DFT results

Compound, Method, Shortest Ca-C bond length (center to ligand) [Å], Longest calcium-carbon distance from centre to ligand [Å], "q(Ca) of the central atom, IAO [e]", net atomic charge of the central calcium atom by Bader partitioning [e]
gaseous Ca(allyl)2, PBE0-D3(BJ), 2.535, 2.559, 1.87, 1.51